Computed values

La3 Ru2 Si4 (C2/m, monoclinic)
functional: r²SCAN
elastic stiffness constant C46: 10.0 GPa